Calculated properties

We ran r2SCAN meta-GGA on an In atom (neighbours O at 2.12, 2.15, 2.17, 2.20 and 2.23 Å; nearest metal Zn at 3.17 Å; 4.34 Å from the defect) at interstitial H (charge 0; as H on metal; nearest metals Zn at 1.7 Å, Ga at 2.0 Å, Zn at 3.3 Å, Zn at 3.7 Å and In at 3.7 Å) in low-density amorphous structure of InGaZnO4 at 4.75 grams per cubic centimetre (remark: a learned potential made the glass; the structure isn't a minimum in HSE06; this form is never the stable one in HSE06) and found that its Ns↑ − Ns↓ in the atom's PAW sphere is -0.002 electrons, its p-projected spin density integrated over the atomic PAW sphere is -0.001 electrons and its nd↑ − nd↓ in the atom's PAW sphere is 0.000 electrons.